Simulation summary

Crystal; System; Functional; Ionization potential [eV]
SiTe; two-dimensional crystal; mTASK; 4.58